Calculations on Sc2Ru4GaIn [P4/mmm] with r2SCAN yield a calculated VBM–CBM gap of 0.00 eV.

With HSE06, we obtain for NiAuZn3 [P21/m, #11] a calculated VBM–CBM gap of 0.00 eV.